{"compound": "Si/Ti-terminated (131) surface of C54-structured TiSi₂ containing one Nb-on-Si point defect at a depth of 2.8 Å", "system": "axes a < b < c", "method": "RPBE on rescaled rev-vdW-DF2 geometries", "remark": "the same calculation in rev-vdW-DF2 missed its lab check on pure metals", "energy to replace one silicon atom with niobium using the elemental solids as reservoirs [eV]": 1.06, "energy change on moving the impurity to this site from an equivalent site 4.6 Å below the surface [eV]": -0.36}
{"compound": "hexagonal lanthana", "space_group": "#164", "system": "F_O–Zr_La complex, charge -1, spin 1/2, on the O site with 6 La at a mean 2.73 Å, about C1 symmetry, nucleus: La with 7 O at 2.31 to 2.78 Å, 6.68 Å from the atom with the most spin", "method": "HSE06", "remark": "the cell is far too small for this state; the isotropic part lacks core polarization", "isotropic hyperfine constant a_iso of ¹³⁹La [MHz]": 19.4, "¹³⁹La dipolar hyperfine term A_dip (A∥ = A_iso + 2A_dip) [MHz]": -0.30}
{"compound": "α-AlF₃(01-12) + 1 AlF₃", "system": "reaction Al* + F* + H2O(g) → Al(OH)* + HF(g) at the added Al atom (originally bonded to 5 F), 1.92 nm² cell", "method": "HSE06-D3(BJ)//r²SCAN+rVV10", "remark": "not checked against measurements", "reaction energy for uptake of the ligand [eV]": 0.04}
{"compound": "c-boron nitride", "system": "Cr_B center, charge -2, spin 5/2, about Td symmetry", "method": "PBEsol on HSE06 geometries", "total spin-up minus spin-down population of the B atoms [electrons]": 0.90, "total spin-up minus spin-down population of the Cr atoms [electrons]": 3.29, "total spin-up minus spin-down population of the N atoms [electrons]": 0.81}
{"compound": "Si(100)-(2×1) passivated with one H per dimer atom (two per dimer)", "system": "etch step F(g) → F (on its neighbour Si), with the surface's Si-Si parted (the first reaction of F• near the Si-Si back bond of (*Si)2(*SiH)SiF), 1.18 nm² cell", "method": "HSE06-D3(BJ)//r²SCAN+rVV10", "remark": "not checked against measurements; its electronic state is in doubt", "reaction energy from the separated reactants to the product [eV]": -3.16}
{"compound": "rutile SnO₂, clean (110) surface", "system": "ordered monolayer of the phosphonic acid C12H24F3O3P (R-PO(OH)2 → RPO3H* + H*, R = 12,12,12-trifluorododecyl, H* on a surface anion)", "method": "r²SCAN+rVV10 on rev-vdW-DF2 geometries", "remark": "this kind of calculation missed its lab check; sensitive to the slab's thickness; at one density or more, not every molecule is bonded to the surface; at one density or more, a proton has passed between the heads, so the equation gives their average form; at one density or more, protons moved, so the layer isn't quite the equation's product", "molecular areal density of lowest energy per molecule (candidates 2.33, 3.11 and 4.66) [molecules/nm²]": 2.33}
{"compound": "hydroxylated (-111) face of monoclinic-phase ZrO₂ bearing 4.5 bridging OH groups per square nanometer", "system": "surface O atom (bonded to 3 Zr, and to Ti of the adsorbate; 1.0 Å below the adsorbate-free surface's top heavy atom) beside the adsorbed product of the step O-H* + Ti(NMe2)4 → O-Ti(NMe2)3* + HNMe2, coverage 0.75 per nm²", "method": "r²SCAN ΔSCF on r²SCAN+rVV10 geometries", "remark": "its lab check passed, but had no case like this; the product may have lower forms", "O 1s BE (vs. E_vac of the adsorbate-free surface, one-point calibration to experiment) [eV]": 534.50, "O 1s binding energy shift relative to the substrate peak [eV]": -0.16, "initial-state contribution to the O 1s core-level shift relative to the substrate peak [eV]": -0.06, "final-state (screening) contribution to the O 1s binding energy shift from the substrate line [eV]": -0.10}
{"compound": "rutile GeO2", "space_group": "P42/mnm", "system": "Ru on Ge's site, charge 0, spin 1, about D2h symmetry, nucleus: O with 3 Ge at 1.87 to 1.92 Å, 3.46 Å from the atom with the most spin, mean of 4 alike", "method": "DD-PBE0 on HSE06 geometries", "a_iso(¹⁷O) [MHz]": -1.34, "A_dip(¹⁷O) (A∥ = A_iso + 2A_dip) [MHz]": -0.33, "eQV_zz/h at the ¹⁷O nucleus [MHz]": 7.99, "spin density integrated over the atom's Voronoi cell [electrons]": 0.002}
{"compound": "amorphous In-Ga-Zn oxide (In:Ga:Zn = 3:1:1)", "system": "O atom (bonded to 4 In at 2.12 to 2.36 Å), defect-free, quenched sample 5", "method": "LAK on r²SCAN geometries", "remark": "such values missed their lab check; a learned potential made the glass", "nuclear quadrupole coupling constant C_Q of ¹⁷O [MHz]": 3.07}
{"compound": "Sc₂Al", "space_group": "#194", "system": "Al randomly substituted for Sc, 5.9 per 100 lattice sites, or 9% of the Sc sites, atoms at rest, averaged over directions", "method": "r²SCAN + Kubo-Greenwood on PBEsol geometries", "residual resistivity ρ0 [μΩ·cm]": 130, "specific residual resistivity of the defects ρ0/c [μΩ cm per % of sites]": 22}
{"compound": "BP (boron phosphide)", "space_group": "#216", "system": "Mn_B at the P core of the 30° Shockley partial dislocation, Burgers vector 1/6⟨112⟩, line along ⟨110⟩, glide plane (111), core structure: glide set, with its core atoms paired along the line, one defect per 12.8 Å of line", "method": "r²SCAN", "remark": "not checked against measurements", "charge transition level ε(0/-2) at the dislocation core, relative to the bulk VBM [eV]": 0.78, "+1/0 charge-state transition energy in the bulk crystal, away from the dislocation, referenced to the bulk valence band edge [eV]": 0.31, "0/-1 charge-state transition energy in the bulk crystal, away from the dislocation, referenced to the bulk valence band edge [eV]": 0.86}
{"compound": "a-InGaZnO (In:Ga:Zn = 3:2:1)", "system": "In atom (bonded to 6 O; 2.76 Å from the defect) at an O vacancy (charge +2; the missing O was bonded to 1 In, 2 Ga and 1 Zn; nearest metals Zn at 2.4 Å, Ga at 2.5 Å, In at 2.8 Å, Ga at 2.9 Å and Ga at 3.5 Å)", "method": "r²SCAN", "remark": "not checked against measurements; a learned potential made the glass; without the cell's charged background, about 0.2 eV higher per unit of positive charge; with the core hole its sign may differ", "ΔEB(In 1s, initial state) with respect to the pristine-film In average [eV]": 0.08, "In 1s binding energy shift in the initial-state approximation, relative to the same atom without the defect [eV]": -0.02}